Computed values

When the Σ7(21-30) GB in Ru with co-segregated B and Be is calculated with VASP (PBEsol), the interfacial work of separation is 5.86 J/m2, the segregation energy E_seg is -2.18 eV per solute and the embrittling energy is -0.110 eV per solute.
We ran HSE06 on Cs2HfO3 [Cmcm] and found that its average volume per atom is 22.8 Å³ per atom.
When a hexagonal MoN₂Ti(10-10) slab [P6₃/mmc] is calculated with r²SCAN, the WF is 3.68 eV.
We ran r²SCAN on P replacing S (PS) in orthorhombic NbO₉RbS₂ [Pnma] and found that its width of the acceptor-related luminescence band at room temperature is 0.80 eV.
We ran VASP (PBEsol, Makov-Payne) on vacant triply coordinated oxygen site next to one Ti and one Ta atom in ZrO₂ with Δμ(O) set to −4 eV and found that its trap depth of the first electron is 1.26 eV, its ionic relaxation energy for the first excess electron is 0.778 eV, its photoionization energy of the first trapped electron is 2.03 eV, its effective correlation energy U is 0.299 eV and its binding energy is -0.0532 eV.
We ran HSE (33% exact exchange) on SnSe, doped with 10^18.9 cm⁻³ Na, grown at 400 °C with anion share 1 and found that its acceptor level measured from the valence-band edge is 0.00300 eV.
We ran vdW-DF-cx on ZrCl [R-3m] and found that its density is 4.71 g/cm³ and its electronic DOS g(E_F) is 0.28 per eV per atom.
When the (111) surface of Li2BaLaGe3 [Cmcm] is calculated with PBE, the WF is 2.79 eV.
We ran r²SCAN+rVV10 on orthorhombic INi₄Y₄ [Immm] and found that its formation energy per atom is -0.46 eV atom⁻¹.
When monoclinic HMo₃Si₆ [C2] (spin polarization neglected) is calculated with r²SCAN, the density is 6.14 g/cm³, the cohesive energy is 4.99 eV atom⁻¹ and the electronic DOS g(E_F) is 0.204 per eV per atom.
We ran r²SCAN+rVV10 on orthorhombic FIOSn₂ [Cmme] and found that its electron band mass is 0.35 m_e.
When orthorhombic MgNaO₄V [Cmcm] is calculated with r²SCAN, the calculated min. direct gap is 4.10 eV.
When rhombohedral lithium scandate (LiScO₂) [R-3m] is calculated with r²SCAN, the density is 3.44 g/cm³ and the cohesive energy is 6.03 eV atom⁻¹.
When the Au₃Ag overlayer on Au(111) (400 °C, 10000 Pa) is calculated with our DFT code (PBE), the lowest ΔE for place exchange with the second layer is -0.19 eV, the E_a(O + H) is 0.77 eV, the OH + H reaction barrier is 0.39 eV and the log10(cleaning time/s) is -0.12.
When orthorhombic AuCu₆Rh [Cmmm] is calculated with r²SCAN, the average volume per atom is 12.6 Å³ per atom.
When Mg3AlP3 [P21/c] is calculated with r²SCAN, the formation energy per atom is -0.76 eV atom⁻¹.
When orthorhombic Al₂GdNi [Cmcm] is calculated with r²SCAN, the calculated E_g is 0.00 eV.
When monoclinic Au₂O₆PdTi [C2/m] is calculated with rev-vdW-DF2, the net magnetic moment μ is 0.00 μ_B/atom.
We ran r²SCAN+rVV10 on tetragonal indium antimonate (InSbO₄) [P-42₁m] and found that its density is 6.87 g/cm³ and its cohesive energy is 4.58 eV atom⁻¹. In experiments on InSbO4 (tetragonal, P42/mnm), the density is 6.89 g/cm³ (calculated from lattice parameters).
We ran PET-OMat, on slabs that it relaxed and DFT didn't on tetragonal Mg₂Rh₂U [I4/mmm] (face: (0 0 1)) and found that its area-weighted surface energy ⟨γ⟩ from the Wulff construction (MLIP-relaxed slabs, no DFT relaxation) is 0.78 J/m2, its fraction of the equilibrium crystal shape covered by its dominant {hkl} family, from slabs relaxed only with a machine-learning potential is 34 %, its Wulff shape flatness (slabs relaxed with an MLIP only) is 1.87, its equilibrium morphology elongation from slabs optimized solely with a machine-learned force field is 1, its sphericity of the equilibrium crystal shape (MLIP-only slab relaxation) is 0.87 and its fraction of the equilibrium crystal shape covered by {001} facets, from slabs relaxed only with a machine-learned potential is 34 %.
When Si with 28% Ge, doped with 10^19.45 cm⁻³ Ga, grown at 700 °C is calculated with HSE (25% exact exchange in Si, 33% in Ge) defect energies with mass action, the log10 of the free hole concentration p in cm⁻³ is 19.45 and the supersaturation Δμ is -0.0297 eV.
When a tetragonal Cl₂I₂Rb₂Yb(116) slab [I4/mmm] is calculated with r²SCAN+rVV10 (remark: perhaps lowered by a distortion), the γ_surf is 0.39 J/m2.
We ran r²SCAN on an orthorhombic CrIr(101) slab [Pmma] (spin polarization neglected) and found that its γ_surf is 3.02 J/m2.
When Sm3Co2Ge4 [C2/m] is calculated with r²SCAN, the average volume per atom is 19.7 Å³ per atom.